ordered Zr0.5Ti0.5PdSi [No. 115], P-4m2-type order, 33% pairs of dissimilar atoms; r2SCAN; lattice constant a 4.411 Å; lattice constant c 5.706 Å; density 6.105 g/cm³; mean distance to the nearest neighbour 2.608 Å
Na3CrCl6 [P-31c]; r2SCAN; lattice constant a 6.798 Å; lattice constant c 12.04 Å; density 2.299 g/cm³; mean distance to the nearest neighbour 2.486 Å